Ba₂Cu₂ThS₅ (001) surface (C2/m, no. 12), terminated by half a layer of S over BaS by r2SCAN → occupied surface-state energy relative to the VBM 0.26 eV, average surface stress (fxx + fyy)/2 (positive in tension) 0.3 N/m
BaGa2B2O7 (Cmcm), (110) surface, ending in O over GaO2 by r2SCAN → occupied surface-state energy relative to the VBM 0.37 eV, average surface stress (fxx + fyy)/2 (positive in tension) 0.9 N/m
Hf2MoO6 (P-1), (012) surface, ending in O over O and Hf2MoO2 by r2SCAN+U → occupied surface-state energy relative to the VBM 0.22 eV, average surface stress (fxx + fyy)/2 (positive in tension) 3.1 N/m
KZn(HPO₄)(H₂PO₄)·H₂O (001) surface (P1̄, no. 2), terminated by H over H₂O₂ by r2SCAN → occupied surface-state energy relative to the VBM 0.12 eV, average surface stress (fxx + fyy)/2 (positive in tension) 0.7 N/m
Ge(SeO₃)₂ (010) surface (P2₁/c, no. 14), terminated by O over O, Se, O and Ge by r2SCAN → occupied surface-state energy relative to the VBM 0.97 eV, average surface stress (fxx + fyy)/2 (positive in tension) 0.2 N/m
Cs₃CdCl₅ (110) surface (I4/mcm, no. 140), terminated by half a layer of Cs₂Cl₂ over CsCl₂ by r2SCAN+rVV10 → occupied surface-state energy relative to the VBM 0.25 eV, average surface stress (fxx + fyy)/2 (positive in tension) -0.1 N/m
BiScO₄ (311) surface (Cmmm, no. 65), terminated by O over O and BiSc by r2SCAN → occupied surface-state energy relative to the VBM 0.53 eV, average surface stress (fxx + fyy)/2 (positive in tension) -0.3 N/m
TeSO₅ (010) surface (P1̄, no. 2), terminated by half a layer of O over half a layer of O, half a layer of O and O by r2SCAN+rVV10 → occupied surface-state energy relative to the VBM 0.28 eV, offset of the empty surface band minimum below the bulk CBM 0.21 eV, average surface stress (fxx + fyy)/2 (positive in tension) 0.4 N/m
tetragonal PtS (101) surface, terminated by S over 2 Pt by r2SCAN → occupied surface-state energy relative to the VBM 0.13 eV, average surface stress (fxx + fyy)/2 (positive in tension) 0.2 N/m
ScGa(BO₃)₂ (101̄4) surface (R3̄, no. 148), terminated by O over O and ScGaB₂O₂ by r2SCAN → occupied surface-state energy relative to the VBM 0.58 eV, average surface stress (fxx + fyy)/2 (positive in tension) 1.8 N/m
urusovite CuAlO(AsO₄), (100) surface plane, terminated by Cu over O by r2SCAN → occupied surface-state energy relative to the VBM 0.16 eV, offset of the empty surface band minimum below the bulk CBM 0.18 eV, average surface stress (fxx + fyy)/2 (positive in tension) 1.0 N/m
BaZn₂V₂O₈ (0001) surface (P3̄, no. 147), terminated by O over Zn by r2SCAN → occupied surface-state energy relative to the VBM 0.32 eV, average surface stress (fxx + fyy)/2 (positive in tension) -0.8 N/m